Q: What does r²SCAN give for a (111)-oriented CaF2-type uranium dinitride surface (15.1 Å thin film)?
A: The electron affinity is 4.7 eV.

Q: What does HISS give for a (100)-oriented CuSn2GaO4 surface (C2/m) (11.3 Å thin film)?
A: The electron affinity is 3.0 eV.

Q: What does MS-PBEl give for a (11-20)-oriented BaMgBiH surface (P3m1) (7.2 Å thin film)?
A: The electron affinity is 2.6 eV.

Task: estimate the GGA-PBEsol result for a (010)-oriented YNbN2O surface (Pmc2_1) (12.3 Å thin film).
Answer: electron affinity 3.4 eV

Q: What does rev-vdW-DF2 give for a nanosheet of lead cyanamide (Pnma) (layer number N = 1)?
A: The electron affinity is 2.6 eV.

Q: What does HISS give for a (100)-oriented RbCuO2 surface (Cmcm) (4.9 Å thin film)?
A: The electron affinity is 1.0 eV.

Task: estimate the HSE06 result for neutral antisite phosphorus on the silver sublattice (P_Ag) in a sheet of Ag2CdP2S6 (33-atom host supercell) (remark: doubtful).
Answer: electron affinity 3.8 eV

Q: What does HSE06 give for the neutral selenium vacancy (V_Se) in a sheet of Mg2SeI2 (35-atom host supercell)?
A: The electron affinity is 3.1 eV.